crystal  space group  case  theory  result  experimental value
Sc$_{2}$RuZn$_{2}$  I4/mmm  -  HSE06  minimum optical phonon frequency ω$_{min}$ at the Γ point (imaginary modes negative) 104.6 cm⁻¹  -
SnGeSi$_{6}$  Pm  -  vdW-DF2  minimum optical phonon frequency ω$_{min}$ at the Γ point (imaginary modes negative) 59.43 cm⁻¹  -
Ta$_{5}$TiN$_{6}$  Imm2  -  PBEsol  minimum optical phonon frequency ω$_{min}$ at the Γ point (imaginary modes negative) 147.1 cm⁻¹; electron-phonon coupling constant λ 0.207; average distance an electron travels between collisions at 300 K 17.00 nm  -
Ta2CuAl  I4/mmm  -  LDA  minimum optical phonon frequency ω$_{min}$ at the Γ point (imaginary modes negative) 117.3 cm⁻¹  -
beta-Ga$_{2}$O$_{3}$  -  +1.5% (010) biaxial strain  PBEsol  minimum optical phonon frequency ω$_{min}$ at the Γ point (imaginary modes negative) 105.8 cm⁻¹; mean phonon thermal conductivity κ$_{ph}$ at a temperature of 300 K 15.20 W m⁻¹ K⁻¹; mean phonon thermal conductivity κ$_{ph}$ at 300 K, excluding phonon-isotope scattering 15.33 W m⁻¹ K⁻¹  unstrained Ga2O3 (β, C2/m): thermal conductivity = 21 W/(m K)
HfTi2N2  Immm  at 5 GPa  HISS  minimum optical phonon frequency ω$_{min}$ at the Γ point (imaginary modes negative) 160.3 cm⁻¹  -
Ag$_{2}$CdGeS$_{4}$  I$\bar{4}$  under biaxial strain of +2.25% in the (001) plane, other dimensions fixed  HSE06  minimum optical phonon frequency ω$_{min}$ at the Γ point (imaginary modes negative) 36.45 cm⁻¹  -
arsenopyrite-type IrN$_{2}$  -  [100] axis strained by +1.5%, remaining dimensions unchanged  PET-OMat-S (machine-learned potential)  minimum optical phonon frequency ω$_{min}$ at the Γ point (imaginary modes negative) 170.1 cm⁻¹  -
Zr$_{5}$Al  Cmmm  -  PET-MAD-S 1.6 (machine-learned potential)  minimum optical phonon frequency ω$_{min}$ at the Γ point (imaginary modes negative) 86.72 cm⁻¹  -
MgLa$_{2}$GeO$_{6}$  R$\bar{3}$  +2% strain applied along the [11$\bar{2}$0] axis  r2SCAN  minimum optical phonon frequency ω$_{min}$ at the Γ point (imaginary modes negative) 39.83 cm⁻¹; mean electronic dielectric constant ε$_{∞}$ 4.383; n$_{avg}$ (long-wavelength limit, mean over directions) 2.094  -
In$_{7}$P$_{6}$Sb  R3m  -  r2SCAN  minimum optical phonon frequency ω$_{min}$ at the Γ point (imaginary modes negative) 26.00 cm⁻¹  -
Zr3TiN  Pm-3m  -  SevenNet-l3i5 (machine-learned potential)  minimum optical phonon frequency ω$_{min}$ at the Γ point (imaginary modes negative) 91.00 cm⁻¹  -
SrMgPO$_{4}$F  C2/c  at the lattice parameters of CaMgPO$_{4}$F  r2SCAN  minimum optical phonon frequency ω$_{min}$ at the Γ point (imaginary modes negative) 39.18 cm⁻¹; mean electronic dielectric constant ε$_{∞}$ 2.656; n$_{avg}$ (long-wavelength limit, mean over directions) 1.630  -
Ti$_{5}$In  P$\bar{6}$2m  under biaxial strain of +1% in the (0001) plane, other dimensions fixed  HSE06  minimum optical phonon frequency ω$_{min}$ at the Γ point (imaginary modes negative) 107.7 cm⁻¹  -
Fe$_{3}$Si  Fm$\bar{3}$m  [110] axis strained by -3.6%, remaining dimensions unchanged  MACE-MPA-0 (machine-learned potential)  minimum optical phonon frequency ω$_{min}$ at the Γ point (imaginary modes negative) 202.9 cm⁻¹  -
NaBiS$_{2}$  Pm  -  PBEsol  minimum optical phonon frequency ω$_{min}$ at the Γ point (imaginary modes negative) 33.87 cm⁻¹; mean phonon thermal conductivity κ$_{ph}$ at a temperature of 300 K 2.295 W m⁻¹ K⁻¹; mean phonon thermal conductivity κ$_{ph}$ at 300 K, excluding phonon-isotope scattering 2.309 W m⁻¹ K⁻¹  -
B$_{3}$N$_{2}$P  Imm2  -0.5% (100) biaxial strain  r2SCAN  minimum optical phonon frequency ω$_{min}$ at the Γ point (imaginary modes negative) 384.1 cm⁻¹; mean phonon thermal conductivity κ$_{ph}$ at a temperature of 300 K 165.7 W m⁻¹ K⁻¹; mean phonon thermal conductivity κ$_{ph}$ at 300 K, excluding phonon-isotope scattering 187.1 W m⁻¹ K⁻¹  -
Sr$_{2}$Ru$_{4}$Si$_{2}$AsP  Amm2  -3% strain applied along the [010] axis  PBEsol  minimum optical phonon frequency ω$_{min}$ at the Γ point (imaginary modes negative) 117.1 cm⁻¹  -
NaSnGaF6  P3  on the lattice of InSnGaF6  r²SCAN+rVV10  minimum optical phonon frequency ω$_{min}$ at the Γ point (imaginary modes negative) 64.05 cm⁻¹  -
HgPdAu$_{6}$  I4/mmm  -  PBEsol  minimum optical phonon frequency ω$_{min}$ at the Γ point (imaginary modes negative) 53.11 cm⁻¹  -
VRuPtPd  Pmmm  on the lattice of TaRuPtPd  PET-MAD-S 1.6 (machine-learned potential)  minimum optical phonon frequency ω$_{min}$ at the Γ point (imaginary modes negative) -98.82 cm⁻¹  -
In$_{6}$P$_{3}$As$_{2}$Sb  P$\bar{4}$m2  -  r2SCAN  minimum optical phonon frequency ω$_{min}$ at the Γ point (imaginary modes negative) 36.25 cm⁻¹; mean phonon thermal conductivity κ$_{ph}$ at a temperature of 300 K 16.92 W m⁻¹ K⁻¹; in-plane (⊥ c) lattice thermal conductivity at 300 K 19.15 W m⁻¹ K⁻¹; lattice thermal conductivity parallel to c (300 K) 12.46 W m⁻¹ K⁻¹; mean phonon thermal conductivity κ$_{ph}$ at 300 K, excluding phonon-isotope scattering 16.97 W m⁻¹ K⁻¹  -
Sc$_{6}$YInO$_{12}$  R$\bar{3}$  at the lattice parameters of Sc$_{6}$YGaO$_{12}$  HSE06  minimum optical phonon frequency ω$_{min}$ at the Γ point (imaginary modes negative) 110.6 cm⁻¹  -
TiSiC$_{2}$  P$\bar{4}$m2  +1.6% strain applied along the [100] axis  r2SCAN  minimum optical phonon frequency ω$_{min}$ at the Γ point (imaginary modes negative) 274.2 cm⁻¹; mean phonon thermal conductivity κ$_{ph}$ at a temperature of 300 K 99.76 W m⁻¹ K⁻¹; in-plane (⊥ c) lattice thermal conductivity at 300 K 115.7 W m⁻¹ K⁻¹; lattice thermal conductivity parallel to c (300 K) 67.95 W m⁻¹ K⁻¹; mean phonon thermal conductivity κ$_{ph}$ at 300 K, excluding phonon-isotope scattering 110.6 W m⁻¹ K⁻¹  -